AMSET (r2SCAN's bands fitted to HSE06's, with spin-orbit coupling) gives Be2AsN3 (Imm2) (temperature: 300, bands: hse06, carriers: holes, doping: 19) a Fröhlich scattering rate for holes in the pristine material at 300 K of 6.7 per ps and an AMSET-predicted Seebeck coefficient α at n_h = 10¹⁹ cm⁻³ and T = 300 K of 411 μV/K. DFT (r2SCAN) gives monoclinic SnTa2O6 (P2/c, no. 13) an enthalpy of formation of -2.5 eV per atom. In experiments on BaSnO3 (Pm-3m), the thermal conductivity is 9.7 W/(m K) (cubic, ceramic, 298 K, about 95% dense, laser flash). hybrid DFT (HSE06) gives cubic BaSnO3 (Pm-3m) (temperature: 300) a c-axis lattice thermal conductivity at 300 K from the Boltzmann transport equation with HSE06 of 8.01 W m-1 K-1. Experiment gives In2O (phase not stated) a density of 6.99 g/cm³. DFT (r2SCAN) gives cubic In2O (Pa-3, no. 205) a ρ of 4.97 g/cm3, an energy above the lowest-energy combination of other phases of 699 meV per atom, a cohesive energy of the solid of 2.87 eV per atom and a density of states at the Fermi energy of 0.12 per eV per atom. DFT (r2SCAN) predicts that TiMoN2 (P63/mmc) has an enthalpy of formation of -1.1 eV per atom. vdW-DF3-opt2 predicts that orthorhombic Li4Bi3 (Pmmm, no. 47) has an enthalpy of formation of -0.4 eV per atom. r2SCAN+U gives orthorhombic W2O5 (Pba2, no. 32) a shear elastic modulus of 89 GPa and a Young's modulus of 231 GPa. r2SCAN+U with the gap of HSE06, with independent particles gives monoclinic GeV2O7 (C2/c, no. 15) a k_film(248 nm) of 1.58 and a n (film, λ = 248 nm) of 2.64.